First-principles data

compound	system	functional	remark	quadrupole coupling C_Q of ¹⁷O [MHz]
InGaZnO4 (amorphous, quench rate = 3 K/ps)	O atom (bonded to 2 In and 1 Ga; 3.52 Å from the defect) at interstitial H (charge +1; as a hydroxyl; nearest metals Zn at 2.6 Å, Ga at 2.6 Å, Zn at 2.7 Å, In at 2.8 Å and In at 3.2 Å)	HSE06 on r2SCAN geometries	such values missed their lab check; a learned potential made the glass; includes a lasting rearrangement of the glass	4.86